The (100) surface of CaIn2Ga2 (I4/mmm) (4.6 Å film) was studied in HISS (remark: doubtful: it includes the strain energy of another functional's geometry), where its surface energy equals 0.63 J/m². Within PBEsol, the (100) surface of RuB2 (Pmmn) (4.3 Å film) is found to have a surface energy of 3.08 J/m². The (110) surface of Li2Ta3N5 (C2/m) (7.7 Å film) was studied in HSE06 (remark: doubtful: it includes the strain energy of another functional's geometry), where its surface energy equals 1.34 J/m². Within PBEsol, a (110)-oriented O1 Sr2 Te1 surface (No. 63) (8.1 Å thick) is found to have a surface energy of 0.61 J/m². a (11$\bar{2}$0)-oriented At1 Co1 O6 Sr1 surface (No. 149) (5.2 Å thick) was studied in SCAN (remark: doubtful: it includes the strain energy of another functional's geometry), where its surface energy equals 0.83 J/m². a (110)-oriented intermetallic CoPd$_3$Ni$_3$ surface (No. 44) (10.6 Å thick) was studied in PBEsol, where its surface energy equals 1.89 J/m². a (100)-oriented intermetallic Pt$_2$AgGa$_2$ surface (No. 127) (11.1 Å thick) was studied in r2SCAN, where its surface energy equals 1.52 J/m². Within r2SCAN, the (110) surface of Sc5Pd4Au (P4/mmm) (9.2 Å film) is found to have a surface energy of 1.23 J/m².